Q: What does rev-vdW-DF2 give for the band of the symmetric C-H stretch of CH3 bonded to Si (3 modes per cell) at the reacting site after the step SiMe3Cl → SiMe3* + Cl* on clean silicon (100) surface with p(2×2) dimer buckling (A_cell = 1.2 nm²) (remark: the product may have lower forms)?
A: The ⟨d⟩ of the stretching bonds is 1.104 Å.

Task: estimate the rev-vdW-DF2 result for the band of the Si-O stretch of OH bonded to Si (mixed with the motion of the slab's own bonds; 3 modes per cell) at the reacting site before the step O-H* + SiMe3Cl → O-SiMe3* + HCl on amorphous SiO2 surface model (OH coverage = 4.1 nm⁻²) (A_cell = 1.5 nm²) (remark: one small patch, and a learned potential made the glass).
Answer: ⟨d⟩ of the stretching bonds 1.632 Å